DFT results

At the r²SCAN+rVV10 level, polar orthorhombic (Pca21) Hf0.5Zr0.5O2 with C on 3.12% of the anion sites and compensating vacancies on 3.12% of the O sites (stress-free, one quasi-random Hf16Zr16C2O60 cell) (remark: not checked against measurements) shows a Hill bulk modulus of 222 GPa and a Hill shear modulus of 102 GPa.
At the GGA-PBEsol level, Al/H co-substituted polar orthorhombic ZrO2, Al at 3.12% of the cation sublattice and H at 1.56% of the anion sublattice (fully relaxed, single Zr31AlO63H SQS) (remark: not checked against measurements) shows a Hill bulk modulus of 201 GPa and a Hill shear modulus of 100 GPa.
At the GGA-PBEsol level, cation-codoped polar orthorhombic HfO2 containing La (6.25% of cation sites) and W (3.12% of cation sites) (fully relaxed, single Hf29La2WO64 SQS) (remark: not checked against measurements) shows a Hill bulk modulus of 203 GPa and a Hill shear modulus of 102 GPa.
According to r²SCAN+rVV10, cation-codoped polar orthorhombic ZrO2 containing Ba (6.25% of cation sites) and Ta (12.5% of cation sites) (fully relaxed, single Zr26Ta4Ba2O64 SQS) (remark: not checked against measurements) has a Hill bulk modulus of 178 GPa and a Hill shear modulus of 94 GPa.
At the HSE level, polar orthorhombic (Pca21) ZrO2 with Al on 6.25% of the cation sites and H on 3.12% of the anion sites (stress-free, one quasi-random Zr30Al2O62H2 cell) (remark: not checked against measurements) shows a Hill bulk modulus of 197 GPa and a Hill shear modulus of 98 GPa.
At the r²SCAN+rVV10 level, cation-codoped polar orthorhombic HfO2 containing Ca (3.12% of cation sites) and Mo (3.12% of cation sites) (fully relaxed, single Hf30CaMoO64 SQS) (remark: not checked against measurements) shows a Hill bulk modulus of 212 GPa and a Hill shear modulus of 114 GPa.
At the GGA-PBEsol level, La/H co-substituted polar orthorhombic ZrO2, La at 3.12% of the cation sublattice and H at 1.56% of the anion sublattice (fully relaxed, single Zr31LaO63H SQS) (remark: not checked against measurements) shows a Hill bulk modulus of 202 GPa and a Hill shear modulus of 100 GPa.
At the LDA level, Hf0.5Zr0.5O2 in the polar orthorhombic Pca2_1 structure with N substituted on 3.12% and F on 3.12% of the anion sites (fully relaxed, single Hf16Zr16O60N2F2 SQS) (remark: not checked against measurements) shows a Hill bulk modulus of 235 GPa and a Hill shear modulus of 113 GPa.
According to r²SCAN, ZrO2 in the polar orthorhombic Pca2_1 structure with N substituted on 1.56% and H on 1.56% of the anion sites (supercell of Zr32O62NH, σij = 0 for all components) (remark: not checked against measurements) has a Hill bulk modulus of 208 GPa and a Hill shear modulus of 105 GPa.
According to LDA, Sc/H co-substituted polar orthorhombic ZrO2, Sc at 6.25% of the cation sublattice and H at 3.12% of the anion sublattice (fully relaxed, single Zr30Sc2O62H2 SQS) (remark: not checked against measurements) has a Hill bulk modulus of 220 GPa and a Hill shear modulus of 106 GPa.
At the r²SCAN+rVV10 level, cation-codoped polar orthorhombic HfO2 containing Y (3.12% of cation sites) and V (3.12% of cation sites) (fully relaxed, single Hf30YVO64 SQS) (remark: not checked against measurements) shows a Hill bulk modulus of 201 GPa and a Hill shear modulus of 110 GPa.
According to r²SCAN+rVV10, monoclinic P21/c HfO2 co-doped with Y (12.5%) and Mo (6.25%) on the cation sublattice (fully relaxed, single Hf26Y4Mo2O64 SQS) (remark: not checked against measurements) has a Hill bulk modulus of 163 GPa and a Hill shear modulus of 93 GPa.
At the HSE level, Pca2₁ Hf0.5Zr0.5O2 with 18.8% Ho on cation sites, compensated by vacancies on 4.69% of O sites (fully relaxed, single Hf13Zr13Ho6O61 SQS) (remark: not checked against measurements; the polar phase is strongly distorted; a more distorted form of the stress-free polar phase is lower) shows a Hill bulk modulus of 191 GPa and a Hill shear modulus of 82 GPa.
At the r²SCAN level, HfO2:Se in the polar Pca21 orthorhombic phase, 6.25% anion-site substitution (supercell of Hf32O60Se4, σij = 0 for all components) (remark: not checked against measurements) shows a Hill bulk modulus of 198 GPa and a Hill shear modulus of 87 GPa.